DFT results

With PET-OMat-S (machine-learned potential), we obtain for Cd2MgTe4Zn [Cm] a min. optical phonon freq. at Γ (imag. as negative) of 31.43 1/cm. Calculations on Pb6S5Se [P-3m1] with MACE-MPA-0 (machine-learned potential) yield a min. optical phonon freq. at Γ (imag. as negative) of 15.68 1/cm. With DFT (PBE), we obtain for F4KY [R-3m] a min. optical phonon freq. at Γ (imag. as negative) of 87.11 1/cm. Calculations on CHf4P4 [I4/mmm] with PET-OMat-S+D3(BJ) (machine-learned potential) yield a min. optical phonon freq. at Γ (imag. as negative) of 19.16 1/cm. With PET-OMAD-S (machine-learned potential), we obtain for NbSi4Ti [F222] a min. optical phonon freq. at Γ (imag. as negative) of 177.9 1/cm. With PET-OMat-S (machine-learned potential), we obtain for AlGaInP3 [Imm2] a min. optical phonon freq. at Γ (imag. as negative) of 75.29 1/cm. With PET-OMAD-S (machine-learned potential), we obtain for Bi2CaZr [R-3m] a min. optical phonon freq. at Γ (imag. as negative) of 88.44 1/cm. With MACE-MPA-0 (machine-learned potential), we obtain for InLiO2 [R-3m] a min. optical phonon freq. at Γ (imag. as negative) of 77.04 1/cm. Calculations on NbP2Ta [Cm] with PET-OMat-S (machine-learned potential) yield a min. optical phonon freq. at Γ (imag. as negative) of 126.9 1/cm. Calculations on FeMnNi2 [I-4m2] with PET-OMat-S (machine-learned potential) yield a min. optical phonon freq. at Γ (imag. as negative) of 204.8 1/cm. With PET-OMat-S (machine-learned potential), we obtain for CoCu [C2/m] a min. optical phonon freq. at Γ (imag. as negative) of 122.8 1/cm. Calculations on EuSnN2 [P3m1] with PET-OMat-S (machine-learned potential) yield a min. optical phonon freq. at Γ (imag. as negative) of 76.96 1/cm.